{"formula": "tantalum(V) oxide", "sg": "Pmmn, no. 59", "xc": "HSE06", "theoretical band-gap energy [eV]": 3.91, "lab value": "Ta2O5 (phase not stated): band gap 3.9 eV"}